Calculated properties

crystal, system, functional, Cu–Ge distance to the 6 nearest Ge neighbors [Å]
Ge (germanium), "copper in an interstitial position (Cuᵢ), charge +1", r2SCAN, 2.46